heavily oxygen-doped AlAs (F-43m, 1.4×10²¹ dopant atoms/cm³ on 6.25% of the arsenic sites) (periodic array of neutral dopants, at the undoped r2SCAN lattice, site symmetry 3m, no spin-orbit coupling) was studied in r2SCAN (remark: not checked against measurements; one dopant per cell can't show mixed charge states), where its ratio of free-carrier concentration in the host bands to dopant concentration equals 0.00.
the F-43m InAs host with antimony incorporated at 3.12% of the arsenic lattice positions (5.6×10²⁰ cm⁻³) (periodic array of neutral dopants, at the undoped r2SCAN+rVV10 lattice, no spin-orbit coupling) was studied in r2SCAN (remark: not checked against measurements), where its ratio of free-carrier concentration in the host bands to dopant concentration equals 0.00.